First-principles data

1. Ti6Ru5Ga [Immm]: r2SCAN nearest neighbours (Ti–Ru) 2.64 Å, nearest neighbours (Ti–Ga) 2.69 Å
2. Tl₃Tb₂YS₆ [C2/m]: r2SCAN+rVV10 nearest neighbours (Tb–S) 2.75 Å, nearest neighbours (Y–S) 2.75 Å, nearest neighbours (Tl–S) 3.21 Å
3. Sr6PtAu5 [Cmmm]: r2SCAN nearest neighbours (Sr–Pt) 3.22 Å, nearest neighbours (Sr–Au) 3.24 Å
4. Ni₂Pt₄Cu₃ [C2/m]: r2SCAN nearest neighbours (Ni–Cu) 2.59 Å, nearest neighbours (Pt–Cu) 2.59 Å, nearest neighbours (Ni–Pt) 2.60 Å
5. La2Rh3AlSi4 [P-4m2]: r2SCAN nearest neighbours (Rh–Si) 2.42 Å, nearest neighbours (Al–Si) 2.55 Å, nearest neighbours (La–Si) 3.19 Å
6. Ba₈Au₃ [R3̄]: r2SCAN nearest neighbours (Ba–Au) 3.26 Å
7. K2Cu3RuF12 [R-3m]: r2SCAN+U nearest neighbours (Cu–F) 1.90 Å, nearest neighbours (Ru–F) 1.92 Å, nearest neighbours (K–F) 2.83 Å
8. Mg₄Pd₂CuAu [R3̄m]: r2SCAN nearest neighbours (Mg–Pd) 2.70 Å, nearest neighbours (Mg–Cu) 2.72 Å, nearest neighbours (Mg–Au) 2.76 Å
9. Ag₃HfF₈ [Pm3̄m]: r2SCAN nearest neighbours (Hf–F) 2.13 Å, nearest neighbours (Ag–F) 2.44 Å
10. BaYbCdSbP [Cmc2₁]: r2SCAN+rVV10 nearest neighbours (Cd–P) 2.73 Å, nearest neighbours (Cd–Sb) 2.79 Å, nearest neighbours (Yb–P) 2.97 Å, nearest neighbours (Ba–P) 3.37 Å
11. Ni2PdGa3 [P4/mmm]: r2SCAN nearest neighbours (Ni–Ga) 2.50 Å, nearest neighbours (Pd–Ga) 2.66 Å
12. C₃₀H₂₈N₄ [P1̄]: r2SCAN+rVV10 nearest neighbours (C–H) 1.08 Å, nearest neighbours (C–N) 1.27 Å, nearest neighbours (C–C) 1.38 Å